Calculated properties

OsCaSi2 (space group P2_1/m, #11) by r2SCAN -> shear elastic modulus 57 GPa, modulus of elasticity in tension 148 GPa
anti-CdI2-type silver subfluoride by r2SCAN+D4 -> shear elastic modulus 23 GPa, modulus of elasticity in tension 65 GPa
Nb6KSe8 (space group P-3, #147) by r2SCAN+rVV10 -> shear elastic modulus 55 GPa, modulus of elasticity in tension 137 GPa
MoTi4Se4 (space group I4/m, #87) by r2SCAN -> shear elastic modulus 58 GPa, modulus of elasticity in tension 144 GPa
Ca3CoNb2O9 (space group P21/c) by r2SCAN -> shear elastic modulus 76 GPa, modulus of elasticity in tension 197 GPa
HfNi2Si2 (space group I4/mmm) by r2SCAN -> shear elastic modulus 86 GPa, modulus of elasticity in tension 225 GPa
NiEr2S (space group R-3m, #166) by r2SCAN -> shear elastic modulus 36 GPa, modulus of elasticity in tension 95 GPa
SiS (silicon monosulfide) (space group Cmc2_1, #36) by r2SCAN+rVV10 -> shear elastic modulus 22 GPa, modulus of elasticity in tension 54 GPa
Ca2Ni3O8 (space group C2/m) by r2SCAN+U+rVV10 -> shear elastic modulus 60 GPa, modulus of elasticity in tension 160 GPa
chalcopyrite magnesium silicon phosphide (space group I-42d, #122) by r2SCAN+rVV10 -> shear elastic modulus 37 GPa, modulus of elasticity in tension 96 GPa
Ag3ZrTe4 (space group P-43m) by r2SCAN -> shear elastic modulus 4 GPa, modulus of elasticity in tension 10 GPa
Na6TeO6 (space group R-3) by r2SCAN -> shear elastic modulus 34 GPa, modulus of elasticity in tension 82 GPa
Ag2Sr5O8 (space group Immm, #71) by r2SCAN -> shear elastic modulus 30 GPa, modulus of elasticity in tension 79 GPa
Co9Ge4B2 (space group I-42m, #121) by r2SCAN -> shear elastic modulus 94 GPa, modulus of elasticity in tension 245 GPa
CsCuZrSe3 (space group Cmcm) by r2SCAN -> shear elastic modulus 24 GPa, modulus of elasticity in tension 59 GPa
KVO2(SO4) (space group P21/c) by r2SCAN+U -> shear elastic modulus 10 GPa, modulus of elasticity in tension 22 GPa